Simulation summary

- Sc2AgGa(110) surface (space group P4/mmm, no. 123), film thickness 4.7 Å: SOGGA E_vac − E_F 3.8 eV
- ScPd2In7 (space group I4/mmm), (100) surface, 9.0 Å film: DFT-LDA E_vac − E_F 4.4 eV
- TiVFeCo(110) surface (space group F-43m, no. 216), film thickness 8.2 Å: r²SCAN (remark: doubtful) E_vac − E_F 4.3 eV
- PtIn2 (space group Fm-3m), (311) surface, 9.6 Å film: HSE E_vac − E_F 4.4 eV